HSE gives MgLuScIn (F-43m) (remark: without LO-TO splitting) a maximum zone-center phonon frequency (no LO-TO splitting) of 242 1/cm.
GGA-PBEsol predicts that tetragonal EuAgTeF (No. 129) (remark: without LO-TO splitting) has a maximum zone-center phonon frequency (no LO-TO splitting) of 246 1/cm.
GGA-PBEsol predicts that hexagonal AgF2H (No. 194) ([1-100], [0001] shear strain component = +3%) (remark: without LO-TO splitting) has a maximum zone-center phonon frequency (no LO-TO splitting) of 2131 1/cm.
GGA-PBEsol predicts that cubic Pd3In (No. 221) (uniaxially strained by +1% along [001]) (remark: without LO-TO splitting) has a maximum zone-center phonon frequency (no LO-TO splitting) of 205 1/cm.